First-principles data

When a surface Cu atom (bonded to 9 Cu, and to Ti of the adsorbate; 0.1 Å above the adsorbate-free surface's top heavy atom) beside intact adsorbed Ti(NMe2)4 on clean Cu(111) (surface coverage 0.67 nm⁻²) is calculated with r2SCAN ΔSCF on r2SCAN+rVV10 geometries (remark: its lab check passed, but had no case like this), the Cu 2p3/2 BE (vs. EF, one-point calibration to experiment) is 932.57 eV, the XPS chemical shift of Cu 2p3/2 from the substrate component is -0.23 eV, the initial-state term of ΔEB(Cu 2p3/2) relative to the substrate line is -0.33 eV and the final-state relaxation term in BE(Cu 2p3/2) − BE(substrate Cu 2p3/2) is 0.10 eV.